| crystal | system | theory | remark | result |
|---|---|---|---|---|
| CH3I on the Co/Si-terminated (100) surface of CoSi | - | rev-vdW-DF2 | - | shortest I–Co bond length between adsorbate and surface 2.55 angstrom; C-H bond length of the adsorbed species 1.09 angstrom; C-I bond length of the adsorbed species 2.17 angstrom |
| SiI4 on unpassivated, bare Co(0001) | coverage 1.19 per nm², reacted: split into Si (on Co) and 4 × I (on Co), 4 I-Si bonds opened | r2SCAN+rVV10 | - | shortest bond from adsorbate I to surface Co 2.60 angstrom; shortest bond from adsorbate Si to surface Co 2.25 angstrom |
| HI on the Co/Si-terminated (110) surface of CoSi2 | - | rev-vdW-DF2 | some starts fell apart, so it may be short-lived | shortest I–Co bond length between adsorbate and surface 2.65 angstrom; I-H bond length of the adsorbed species 1.65 angstrom |